With HSE06, we obtain for hexagonal WSi2 (P6222) (-2% biaxial strain in the (11-20) plane) a calculated electronic band gap of 0.35 eV. In the lab, WSi2 (hexagonal, P6222) shows a band gap of 0.4 eV (film, resistivity vs temperature).
Calculations on In4N2PAs (Pm) with PBEsol yield a unit-cell edge length a of 6.475 Å, a lattice constant b of 3.827 Å, a c-axis lattice parameter of 6.678 Å, a calculated density of 5.952 g/cm3, a mean nearest-neighbor separation of 2.277 Å and an angle β between the conventional lattice vectors a and c of 90.10 degrees.
With PBEsol, we obtain for A15 Ta3Au (Pm-3n) (+0.75% biaxial strain in the (001) plane) a calculated density of 17.52 g/cm3, a mean nearest-neighbor separation of 2.668 Å, a minimum distance from Au to its nearest neighbors of 2.890 Å, a distance from Au to its farthest first-shell neighbor of 2.914 Å and an ε_⊥ (normal to the (001) plane) of -0.400 %.
With HSE06@PBE, we obtain for Ca3PCl3 perovskite a calculated electronic band gap of 2.86 eV.